Formula, Space group, Case, Method, Spin density integrated over the atom's Voronoi cell [electrons]
diamond cubic Si, Fd-3m, "substitutional Fe dopant, charge -1, spin 5/2, about Td symmetry, nucleus: Fe with 4 Si at 2.39 Å, part of the defect and with the most spin", r2SCAN on HSE06 geometries, 3.636
monoclinic HfO₂, P2₁/c, "Cu interstitial defect, charge +2, spin 1/2, about Ci symmetry, nucleus: Hf with 7 O at 2.04 to 2.20 Å, 2.96 Å from the atom with the most spin, mean of 2 alike", PBEsol on HSE06 geometries, -0.002